Computed values

r²SCAN predicts that V7Cu (I4/mmm) has an elastic constant C33 of 262.0 GPa, an elastic constant C44 of 34.79 GPa, a Voigt-Reuss-Hill Poisson ratio ν_VRH of 0.387, a longitudinal acoustic velocity (polycrystalline average) of 6.160 km/s, a vt (polycrystal) of 2.649 km/s and an elastic Debye temperature θD of 378.6 K.
HSE06 predicts that the Mg-Pd-Cu compound Mg4Pd3Cu (R-3m) has an elastic constant C33 of 155.6 GPa, an elastic constant C44 of 26.31 GPa, a Voigt-Reuss-Hill Poisson ratio ν_VRH of 0.349, a longitudinal acoustic velocity (polycrystalline average) of 4.513 km/s, a vt (polycrystal) of 2.174 km/s and an elastic Debye temperature θD of 289.4 K.
GGA-PBEsol predicts that TiSiC2 (R3m) has an elastic constant C33 of 372.1 GPa, an elastic constant C44 of 23.99 GPa and a Voigt-Reuss-Hill Poisson ratio ν_VRH of 0.347.
GGA-PBEsol predicts that tetragonal ZrOS (P4/nmm) has an elastic constant C33 of 314.4 GPa, an elastic constant C44 of 99.80 GPa, a Voigt-Reuss-Hill Poisson ratio ν_VRH of 0.276, a longitudinal acoustic velocity (polycrystalline average) of 7.368 km/s, a vt (polycrystal) of 4.100 km/s and an elastic Debye temperature θD of 572.0 K.
GGA-PBEsol gives ordered La3In0.75Al0.25 (P4/mmm) an elastic constant C33 of 63.93 GPa, an elastic constant C44 of 28.03 GPa, a Voigt-Reuss-Hill Poisson ratio ν_VRH of 0.284, a longitudinal acoustic velocity (polycrystalline average) of 3.231 km/s, a vt (polycrystal) of 1.775 km/s and an elastic Debye temperature θD of 189.1 K.
r²SCAN gives BaTl2Se2O8 (R-3m) an elastic constant C33 of 56.54 GPa, an elastic constant C44 of 14.32 GPa and a Voigt-Reuss-Hill Poisson ratio ν_VRH of 0.383.
vdW-DF2 gives HfSeH2 (R3m) an elastic constant C33 of 177.8 GPa, an elastic constant C44 of 45.00 GPa, a Voigt-Reuss-Hill Poisson ratio ν_VRH of 0.249, a longitudinal acoustic velocity (polycrystalline average) of 4.533 km/s, a vt (polycrystal) of 2.621 km/s and an elastic Debye temperature θD of 368.3 K.
GGA-PBEsol gives the strontium scandium indium oxide Sr2ScIn3O8 (R-3m) an elastic constant C33 of 188.7 GPa, an elastic constant C44 of 27.34 GPa, a Voigt-Reuss-Hill Poisson ratio ν_VRH of 0.387, a longitudinal acoustic velocity (polycrystalline average) of 5.507 km/s, a vt (polycrystal) of 2.366 km/s and an elastic Debye temperature θD of 324.1 K.
r²SCAN predicts that the magnesium copper aluminum sulfide Mg2CuAlS4 (I-42m) has an elastic constant C33 of 98.08 GPa, an elastic constant C44 of 35.42 GPa, a Voigt-Reuss-Hill Poisson ratio ν_VRH of 0.334, a longitudinal acoustic velocity (polycrystalline average) of 6.275 km/s, a vt (polycrystal) of 3.136 km/s and an elastic Debye temperature θD of 383.3 K.
r²SCAN predicts that the Ir-Ti-Al compound IrTi4Al5 (P4/mmm) has an elastic constant C33 of 177.2 GPa, an elastic constant C44 of 123.2 GPa, a Voigt-Reuss-Hill Poisson ratio ν_VRH of 0.243, a longitudinal acoustic velocity (polycrystalline average) of 6.680 km/s, a vt (polycrystal) of 3.893 km/s and an elastic Debye temperature θD of 513.8 K.
r²SCAN predicts that In3Al5As3Sb5 (R3m) (on the lattice of Ga3Al5As3Sb5) has an elastic constant C33 of 138.0 GPa, an elastic constant C44 of 26.12 GPa, a Voigt-Reuss-Hill Poisson ratio ν_VRH of 0.325, a longitudinal acoustic velocity (polycrystalline average) of 4.822 km/s, a vt (polycrystal) of 2.453 km/s and an elastic Debye temperature θD of 273.6 K.
GGA-PBEsol gives the hafnium iron platinum silicide HfFePtSi2 (I-4m2) an elastic constant C33 of 374.7 GPa, an elastic constant C44 of 89.39 GPa, a Voigt-Reuss-Hill Poisson ratio ν_VRH of 0.298, a longitudinal acoustic velocity (polycrystalline average) of 5.489 km/s, a vt (polycrystal) of 2.946 km/s and an elastic Debye temperature θD of 403.1 K.